Computed values

crystal, symmetry, functional, result
YPtAsO, P4/nmm, DFT (r2SCAN), As 4p orbital occupancy per atom 3.5; EF-referenced center of mass of the occupied As 4p partial DOS -4.65 eV; O 2p orbital occupancy per atom 4.9; EF-referenced center of mass of the occupied O 2p partial DOS -4.82 eV
La8SiP3Cl4, R-3m, r²SCAN+rVV10, P 3p orbital occupancy per atom 3.6; EF-referenced center of mass of the occupied P 3p partial DOS -2.94 eV; Cl 3p orbital occupancy per atom 5.3; EF-referenced center of mass of the occupied Cl 3p partial DOS -6.91 eV
V6IrGa, Amm2, DFT (r2SCAN), Ga 4p orbital occupancy per atom 2.8; EF-referenced center of mass of the occupied Ga 4p partial DOS -3.22 eV
Ti2Nb10InSn3, Pmmm, DFT (r2SCAN), In 5p orbital occupancy per atom 2.5; EF-referenced center of mass of the occupied In 5p partial DOS -2.48 eV; Sn 5s orbital occupancy per atom 1.2; EF-referenced center of mass of the occupied Sn 5s partial DOS -8.34 eV; Sn 5p orbital occupancy per atom 2.9; EF-referenced center of mass of the occupied Sn 5p partial DOS -3.20 eV
Al3N4Y, Cm, DFT (r2SCAN), Y 4d orbital occupancy per atom 1.5; mean energy of the filled yttrium 4d states measured from the valence band edge -2.31 eV; Al 3p orbital occupancy per atom 0.8; mean energy of the filled aluminum 3p states measured from the valence band edge -3.03 eV; N 2p orbital occupancy per atom 4.4; mean energy of the filled nitrogen 2p states measured from the valence band edge -2.24 eV
Fe6Ge2N, P4/mmm, DFT (r2SCAN), Fe 3d orbital occupancy per atom 6.7; EF-referenced center of mass of the occupied Fe 3d partial DOS -2.96 eV; Ge 4s orbital occupancy per atom 1.5; EF-referenced center of mass of the occupied Ge 4s partial DOS -9.85 eV; Ge 4p orbital occupancy per atom 3.3; EF-referenced center of mass of the occupied Ge 4p partial DOS -4.34 eV
Nb3Al2C, P4132, DFT (r2SCAN), Nb 4d orbital occupancy per atom 4.2; EF-referenced center of mass of the occupied Nb 4d partial DOS -2.70 eV; Al 3p orbital occupancy per atom 2.3; EF-referenced center of mass of the occupied Al 3p partial DOS -3.38 eV; C 2p orbital occupancy per atom 3.2; EF-referenced center of mass of the occupied C 2p partial DOS -3.94 eV
Ni5SbZn2, I4/mmm, DFT (r2SCAN), Ni 3d orbital occupancy per atom 9.0; EF-referenced center of mass of the occupied Ni 3d partial DOS -1.81 eV; Zn 3d orbital occupancy per atom 10; EF-referenced center of mass of the occupied Zn 3d partial DOS -7.46 eV; Sb 5s orbital occupancy per atom 1.6; EF-referenced center of mass of the occupied Sb 5s partial DOS -10.96 eV